First-principles data

Task: estimate the r2SCAN result for AlYO$_3$ perovskite.
Answer: κ$_{ph}$,a (600 K, r2SCAN BTE) 4.97 W/m-K, component of the lattice thermal conductivity tensor along b at 600 K (DFT-r2SCAN, BTE) 6.08 W/m-K, lattice thermal conductivity along the c axis at 600 K (BTE, r2SCAN) 5.81 W/m-K, MFP below which phonons contribute 50% of κ$_{lat}$ at 600 K (r²SCAN, BTE) 27.0 nm, average lattice thermal conductivity κ$_L$ at 600 K without isotope scattering (Boltzmann transport equation, r2SCAN) 5.63 W/m-K and four-phonon contribution to the total scattering rate of heat-carrying phonons at 600 K (BTE, r2SCAN) 6.6 %

Q: What does r2SCAN give for CaLu2O4 [Fd-3m]?
A: The κ$_{ph}$,a (600 K, r2SCAN BTE) is 6.81 W/m-K, the component of the lattice thermal conductivity tensor along b at 600 K (DFT-r2SCAN, BTE) is 6.81 W/m-K, the lattice thermal conductivity along the c axis at 600 K (BTE, r2SCAN) is 6.81 W/m-K, the MFP below which phonons contribute 50% of κ$_{lat}$ at 600 K (r²SCAN, BTE) is 73.0 nm, the average lattice thermal conductivity κ$_L$ at 600 K without isotope scattering (Boltzmann transport equation, r2SCAN) is 6.82 W/m-K and the four-phonon contribution to the total scattering rate of heat-carrying phonons at 600 K (BTE, r2SCAN) is 7.3 %.

Q: What does r2SCAN give for clinopyroxene MgGeO$_3$?
A: The κ$_{ph}$,a (600 K, r2SCAN BTE) is 5.28 W/m-K, the component of the lattice thermal conductivity tensor along b at 600 K (DFT-r2SCAN, BTE) is 4.80 W/m-K, the lattice thermal conductivity along the c axis at 600 K (BTE, r2SCAN) is 7.98 W/m-K, the MFP below which phonons contribute 50% of κ$_{lat}$ at 600 K (r²SCAN, BTE) is 27.8 nm, the average lattice thermal conductivity κ$_L$ at 600 K without isotope scattering (Boltzmann transport equation, r2SCAN) is 6.23 W/m-K and the four-phonon contribution to the total scattering rate of heat-carrying phonons at 600 K (BTE, r2SCAN) is 6.9 %.

Task: estimate the r2SCAN result for orthorhombic perovskite HfSrO$_3$ [Pnma].
Answer: κ$_{ph}$,a (600 K, r2SCAN BTE) 2.47 W/m-K, component of the lattice thermal conductivity tensor along b at 600 K (DFT-r2SCAN, BTE) 2.50 W/m-K, lattice thermal conductivity along the c axis at 600 K (BTE, r2SCAN) 2.45 W/m-K, MFP below which phonons contribute 50% of κ$_{lat}$ at 600 K (r²SCAN, BTE) 5.9 nm, average lattice thermal conductivity κ$_L$ at 600 K without isotope scattering (Boltzmann transport equation, r2SCAN) 2.48 W/m-K and four-phonon contribution to the total scattering rate of heat-carrying phonons at 600 K (BTE, r2SCAN) 18.0 %